First-principles data

Formula; Symmetry; System; Functional; Remark; Result
forsterite (Mg2SiO4); Pnma; interstitial Si; r2SCAN with HSE06 band edges; further charges may be stable; "zero-phonon line (ZPL) for electron capture at q = +3 3.61 eV; Franck–Condon shift for electron capture at charge +3 1.70 eV; average phonon energy for electron capture in charge state +3 64 meV; lower bound on the HR factor for electron capture at charge +3 26.5; classical electron capture barrier for charge state +3 0.54 eV; emission peak energy for radiative electron capture in charge state +3 1.91 eV"
monoclinic MgO₁₀P₂Ti₂; No. 14; Cl_O, on the 4e position, fractional coordinates 0.23, 0.16, 1.0; r2SCAN with HSE06 band edges; further charges may be stable; "zero-phonon transition energy for hole capture by the q = 0 defect 3.68 eV; reorganisation energy λ for hole capture by a centre of charge 0 0.94 eV; mean energy of the phonons coupled to hole capture by a centre of charge 0 94 meV; lower bound on the HR factor for hole capture at charge 0 10.0; classical barrier height E_b for nonradiative h⁺ capture at q = 0 1.99 eV; photoluminescence peak energy for radiative recombination of a valence-band hole with the defect in charge state 0 2.74 eV"